Simulation summary

Crystal, Symmetry, Case, Functional, Remark, Result
CSc4Se3, "Cmmm, No. 65", "neutral interstitial Se (Se(i)), 32 atoms/cell", GGA-PBEsol, -, density of states within about 0.4 eV of the Fermi energy 0.342 states/eV per atom
Al4SnY, "F-43m, No. 216", "neutral Y on the Sn site (YSn), 48 atoms/cell", MVS, -, density of states within about 0.4 eV of the Fermi energy 0.472 states/eV per atom
C4NbTaTi2, "P4mm, No. 99", -, r²SCAN, -, density of states within about 0.4 eV of the Fermi energy 0.263 states/eV per atom
GeLaSeY, "R3m, No. 160", -, vdW-DF3-opt2, "doubtful: the average over energy may be far from the value at the Fermi level itself, and can even change the other way", density of states within about 0.4 eV of the Fermi energy 0.339 states/eV per atom
C3OZr4, "Cmmm, No. 65", -, r²SCAN, -, density of states within about 0.4 eV of the Fermi energy 0.243 states/eV per atom
Au3Cu, Pm-3m, -, r2SCAN+SOC, -, density of states within about 0.4 eV of the Fermi energy 0.290 states/eV per atom
Co2IrTa2, "P4/mbm, No. 127", -, LDA, -, density of states within about 0.4 eV of the Fermi energy 0.878 states/eV per atom
AsHf4Mg4Sb3, "Amm2, No. 38", -, GGA-PBEsol, -, density of states within about 0.4 eV of the Fermi energy 0.430 states/eV per atom; isotropic shear modulus μ (Hill approximation) 39.45 GPa; Hill Young's modulus E_H 101.2 GPa; highest phonon frequency at q = 0 for the cell used in the calculation 263.8 cm-1; ΔE_mix vs. I4/mmm MgHfSb and I4/mmm MgHfAs 12.62 meV/atom; polycrystalline Poisson's ratio ν (Hill average) 0.283